Computed values

HISS predicts that a near-interface Si-O bond (regular, non-defective) in the SiO2/Si0.5Ge0.5(001) stack, Si0.5Ge0.5 strained to Si (0.8 Å into the amorphous SiO2 from interface 1, total charge 0, reaction: Si-O + HF → Si-F + H-O) (remark: one path at one site in one model; an end point may not be fully relaxed; not checked against measurements) has a forward activation energy of 1.76 eV, a reverse barrier of 0.41 eV and an energy of reaction (final minus initial state) of 1.36 eV. HSE06 gives a Si dangling bond (backed by three Si, a centre of the Pb family) near the interface of SiO2 on Si(001) (model 2) (1.1 Å into the Si from interface 1, total charge -1, reaction: Si-H → H in one of that atom's back bonds) (remark: one path at one site in one model; a carrier stays in the bands, so the reacting atoms have another charge; this method missed its lab check) a forward activation energy of 1.70 eV, a reverse barrier of 0.23 eV and an energy of reaction (final minus initial state) of 1.47 eV. r2SCAN gives an O vacancy near the interface of SiO2 on the polar faces of Al0.25Ga0.75N (3.0 Å into the amorphous SiO2 from interface 1, the metal face, (0001), of Al0.25Ga0.75N against SiO2, total charge 0, reaction: Si-Si + H2 → Si-H + H-Si) (remark: one path at one site in one model; not checked against measurements) a forward activation energy of 0.56 eV, a reverse barrier of 1.85 eV and an energy of reaction (final minus initial state) of -1.30 eV. RPBE predicts that a Ga dangling bond (backed by three N) near the interface of SiO2 on the polar faces of GaN (0.7 Å into the GaN from interface 1, the Ga face, (0001), of GaN against SiO2, total charge 0, reaction: among the atoms of Ga-H + HF, a step that breaks Ga-H and F-H and forms Ga-F, Ga-H and H-H) (remark: one path at one site in one model; a more direct path may be much lower; an end point may not be fully relaxed; the path dips below its start; not checked against measurements) has a forward activation energy of 0.25 eV. r2SCAN+rVV10 predicts that near-interfacial V_O in an amorphous HfO2/SiO2 bilayer, both layers amorphous (0.6 Å into the amorphous HfO2 from interface 2, total charge 0, reaction: the O vacancy + H2 → 2 H on its cations) (remark: one path at one site in one model; not checked against measurements) has a forward activation energy of 0.36 eV, a reverse barrier of 2.04 eV and an energy of reaction (final minus initial state) of -1.67 eV. r2SCAN+rVV10 predicts that Ge dangling bond with two Ge and one O back bonds near the Ge(001)/Al2O3 interface (0.3 Å into the Ge from interface 2, the lower (001) face of Ge against Al2O3, total charge 0, reaction: Ge-H + H′2 → Ge-H′ + HH′) (remark: one path at one site in one model; more than one step, with one saddle converged; not checked against measurements) has a forward activation energy of 1.67 eV and a reverse barrier of 1.67 eV. HSE06 gives an O vacancy near the interface of SiO2 on the polar faces of 4H-SiC (3.1 Å into the amorphous SiO2 from interface 1, the Si face, (0001), of 4H-SiC against SiO2, total charge +1, reaction: Si-H-Si → Si-Si + H on a nearby anion) (remark: one path at one site in one model; not checked against measurements) a forward activation energy of 2.37 eV, a reverse barrier of 2.17 eV and an energy of reaction (final minus initial state) of 0.20 eV. HSE06 gives a single O vacancy near where Al2O3 meets the As-terminated (001) face of In0.5Ga0.5As (5.2 Å into the amorphous Al2O3 from interface 1, the upper As-terminated (001) face of In0.5Ga0.5As against Al2O3, total charge 0, reaction: the O vacancy + H2 → 2 H on its cations) (remark: one path at one site in one model; not checked against measurements) a forward activation energy of 0.39 eV, a reverse barrier of 1.83 eV and an energy of reaction (final minus initial state) of -1.44 eV. LC-ωPBE gives a near-interfacial Ge DB with three back bonds to Si in a stack of SiO2 on strain-relaxed (001) Si0.75Ge0.25 (0.5 Å into the Si0.75Ge0.25 from interface 2, total charge 0, reaction: Ge• + HF → Ge-F + H) (remark: one path at one site in one model; the released atom ends up bonded, not free; not checked against measurements) a forward activation energy of 1.45 eV. HISS predicts that a Si dangling bond back-bonded to three Si atoms near the HfSiO4/Si(001) interface (0.6 Å into the Si from interface 1, the upper (001) face of Si against HfSiO4, total charge 0, reaction: among the atoms of Si• + HCl, a step that breaks Cl-H and forms Si-H) (remark: one path at one site in one model; a more direct path may be much lower; not checked against measurements) has a forward activation energy of 0.23 eV.